[r2SCANh] triclinic Mg4Pb4Te3SSe4 [P1, #1] (remark: doubtful: it includes the strain energy of another functional's geometry): energy of mixing from MgPbSSe and MgPbTeSe in the C2/m structure = 7.358 meV/atom